Co2Pt2Zn in #139
functional: r2SCAN
density ρ: 14.43 g cm⁻³
energy relative to competing phases: 64 meV per atom
E_coh: 4.72 eV atom⁻¹
density of states at the Fermi level: 0.65 per eV per atom

Zr2ReRh in #221
functional: r2SCAN
density ρ: 11.05 g cm⁻³
density of states at the Fermi level: 0.312 per eV per atom

Y2Ga3 in #43
functional: PBE
net magnetization: 0.00 μ_B/atom

Na2Sb2(C2O4)F6 in #15
functional: r2SCAN+rVV10
computed direct gap E_g^dir: 3.44 eV

Ba2Au in P-3m1
functional: the learned potential PET-MAD, at its own relaxed structure and not DFT's
MLIP equilibrium volume V_0: 50.38 Å³/atom
formation energy after relaxation with a machine-learned potential only: -0.532 eV atom⁻¹
energy relative to competing phases after MLIP-only relaxation: 68 meV per atom

LaPtAl in #14
functional: r2SCAN
density ρ: 8.78 g cm⁻³
E_coh: 5.43 eV atom⁻¹
density of states at the Fermi level: 0.621 per eV per atom

SrUAu6Si2 in #99
functional: PBE
maximum atomic magnetic moment μ_max: 2.58 μ_B
saturation magnetic polarisation J_s: 0.00 T
spin polarization ratio at the Fermi energy (absolute value): 0.0 %
energetic preference for ferromagnetism over the lowest-lying alternative ordering: -120 meV per magnetic atom

CsPaSe3 in #63
functional: r2SCAN+rVV10
density ρ: 5.98 g cm⁻³
energy relative to competing phases: 20 meV per atom
E_coh: 4.77 eV atom⁻¹